First-principles data

RPBE-D3//r2SCAN+rVV10 predicts that SiMe3Cl adsorbed on α-cristobalite SiO2(101) with 2.4 OSiMe3 and 2.4 OH per nm² (associative (non-dissociative) adsorption at 0.61 nm⁻²) (remark: not checked against measurements; one of several forms of this termination) has an Ead (negative values indicate attraction to the surface) of -0.41 eV.